r2SCAN run on Cr2 Nb1 O8 Sb1 (Imm2, no. 44) finished: net magnetic moment = 0.00 μB/atom